Calculated properties

1. Ti$_2$NbMo$_3$ intermetallic (C2), substitutional Fe impurity at the Mo site (next to 6 Mo, 4 Nb and 4 Ti), substitution level 1/12: SevenNet-0 (machine-learned potential) ΔE$_{sub}$ 0.27 eV
2. hafnium vanadium carbide (Hf$_2$VC$_3$) (I4/mmm), (110)-oriented surface, film thickness 9.0 Å: LDA electron work function 4.08 eV